Simulation summary

* orthorhombic cesium orthovanadate (#44): LDA calculated VBM–CBM gap 3.35 eV